Simulation summary

PBEsol+DMFT run on Ti4MnSe8 (space group I-4m2), neutral H interstitial, 26-atom cell finished: largest paramagnetic-state d-shell local moment at long times = 4.362 μB, maximum equal-time d-shell moment = 4.421 μB
PBEsol+DMFT run on zirconium orthosilicate (space group I41/amd), Rh_Si defect, dopant: Rh, 25% finished: largest paramagnetic-state d-shell local moment at long times = 0.714 μB, maximum equal-time d-shell moment = 1.373 μB
PBEsol+DMFT run on Cl8 Mn3 Na2 (space group R-3m), Br_Cl defect (3-fold site), substitution level 1/16 finished: largest paramagnetic-state d-shell local moment at long times = 4.876 μB, maximum equal-time d-shell moment = 4.888 μB
PBEsol+DMFT run on Bi1 Mn1 Pd5 (space group P4/mmm) finished: largest paramagnetic-state d-shell local moment at long times = 4.133 μB, maximum equal-time d-shell moment = 4.207 μB
PBEsol+DMFT run on Cu3 S8 Ti3 (space group R-3m), Va_Cu× defect (4-fold site), supercell size: 28 atoms finished: largest paramagnetic-state d-shell local moment at long times = 0.076 μB, maximum equal-time d-shell moment = 1.447 μB
PBEsol+DMFT run on Al2 Co3 Ti1 (space group P4/mmm) finished: largest paramagnetic-state d-shell local moment at long times = 0.286 μB, maximum equal-time d-shell moment = 1.592 μB, quasiparticle mass enhancement factor m*/m_b = 1.536
PBEsol+DMFT run on WRuNiSi3 (space group R3m) finished: largest paramagnetic-state d-shell local moment at long times = 0.039 μB, maximum equal-time d-shell moment = 1.390 μB
PBEsol+DMFT run on AlB2-type vanadium diboride (space group P6/mmm), Cl_B defect, substitution level 1/16 finished: largest paramagnetic-state d-shell local moment at long times = 0.231 μB, maximum equal-time d-shell moment = 1.834 μB
PBEsol+DMFT run on Fe2 Mn1 Pt1(100) slab (space group I4/mmm), 5.4-Å-thick slab (remark: not the ground state) finished: largest paramagnetic-state d-shell local moment at long times = 3.961 μB, maximum equal-time d-shell moment = 4.040 μB
PBEsol+DMFT run on Ni8Sb (space group I4/mmm), neutral Ni vacancy (next to 10 Ni and 2 Sb), 27-atom cell finished: largest paramagnetic-state d-shell local moment at long times = 0.316 μB, maximum equal-time d-shell moment = 1.028 μB
PBEsol+DMFT run on SrRhCoAs2 (space group I-4m2) finished: largest paramagnetic-state d-shell local moment at long times = 0.359 μB, maximum equal-time d-shell moment = 1.468 μB, quasiparticle mass enhancement factor m*/m_b = 1.340
PBEsol+DMFT run on Cu2 O4 Zn1 (space group R3m) finished: largest paramagnetic-state d-shell local moment at long times = 0.345 μB, maximum equal-time d-shell moment = 0.994 μB
PBEsol+DMFT run on Co2 Cu1 O1 Pd1 (space group P4/mmm) finished: largest paramagnetic-state d-shell local moment at long times = 1.356 μB, maximum equal-time d-shell moment = 1.689 μB
PBEsol+DMFT run on Cu2 Pd5 Sb1(100) slab (space group I4/mmm), 4.0-Å-thick slab finished: largest paramagnetic-state d-shell local moment at long times = 0.024 μB, maximum equal-time d-shell moment = 0.639 μB, quasiparticle mass enhancement factor m*/m_b = 1.030
PBEsol+DMFT run on Co3 Ga4 Ir1 (space group Pmmm) finished: largest paramagnetic-state d-shell local moment at long times = 0.286 μB, maximum equal-time d-shell moment = 1.388 μB, quasiparticle mass enhancement factor m*/m_b = 1.549
PBEsol+DMFT run on Cr1 Mo1 N4 Nb2 (space group C2/m) finished: largest paramagnetic-state d-shell local moment at long times = 2.619 μB, maximum equal-time d-shell moment = 2.898 μB
PBEsol+DMFT run on Cl4 Cr1 Cs2 I2 In1 (space group I4/mmm) finished: largest paramagnetic-state d-shell local moment at long times = 3.260 μB, maximum equal-time d-shell moment = 3.428 μB
PBEsol+DMFT run on Co2B (space group I4/mcm), Si substituting for Co, 25% Si finished: largest paramagnetic-state d-shell local moment at long times = 0.239 μB, maximum equal-time d-shell moment = 1.402 μB
PBEsol+DMFT run on Si1 Ta1 Zr1, thin film exposing the (001) face, about 7 Å thick, orientation given in the ordered crystal's axes, with niobium in place of the outermost zirconium finished: largest paramagnetic-state d-shell local moment at long times = 0.136 μB, maximum equal-time d-shell moment = 1.764 μB, quasiparticle mass enhancement factor m*/m_b = 1.112
PBEsol+DMFT run on Cu1 Ni1 Sc1 (space group Cmcm) finished: largest paramagnetic-state d-shell local moment at long times = 0.025 μB, maximum equal-time d-shell moment = 0.982 μB, quasiparticle mass enhancement factor m*/m_b = 1.070
PBEsol+DMFT run on manganese dioxide(001) slab (space group Fd-3m), 6.0-Å-thick slab (remark: not the ground state) finished: largest paramagnetic-state d-shell local moment at long times = 2.908 μB, maximum equal-time d-shell moment = 3.111 μB
PBEsol+DMFT run on Co1 Fe9 Mn2 (space group P-6m2) (remark: not the ground state) finished: largest paramagnetic-state d-shell local moment at long times = 2.771 μB, maximum equal-time d-shell moment = 3.199 μB
PBEsol+DMFT run on Ta2 Te4 Ti1(110) slab (space group C2/m), 3.5-Å-thick slab finished: largest paramagnetic-state d-shell local moment at long times = 1.969 μB, maximum equal-time d-shell moment = 2.279 μB
PBEsol+DMFT run on La1 Nb2 O6(110) slab (space group C2/m), 7.3-Å-thick slab finished: largest paramagnetic-state d-shell local moment at long times = 0.041 μB, maximum equal-time d-shell moment = 1.409 μB